Simulation summary

WC run on Fe₃Ni [P2/m, monoclinic], ε_[100] = +2%, uniaxial finished: density of electronic states g(E) within roughly 0.2 eV on either side of the Fermi level = 1.060 states/eV per atom, ⟨vF⟩ = 2.628 10⁵ m/s, spin polarization near the Fermi level = -32.50 %, highest spin moment of any atom = 2.455 μB
r²SCAN run on Br₆IK [P-1, triclinic] (remark: doubtful) finished: orientationally averaged effective hole mass (harmonic average) = 1.235 m₀
r²SCAN+rVV10 run on N₄Nb₂TaV [Pmm2, orthorhombic] finished: mean atomic volume = 10.4 Å³/atom
PET-OMAD-S (machine-learned potential) run on Hf₄RhZr [P4/mmm, tetragonal] finished: second-order elastic constant C44 = 51.46 GPa, VRH Poisson's ratio = 0.345, longitudinal wave velocity of the polycrystalline aggregate = 3.470 km s⁻¹, transverse elastic wave velocity in the polycrystal = 1.690 km s⁻¹, ΘD (elastic) = 208.0 K